{"formula": "HfTaGe", "sg": "I4/mmm", "xc": "PBEsol", "calculated E_g [eV]": 0.00}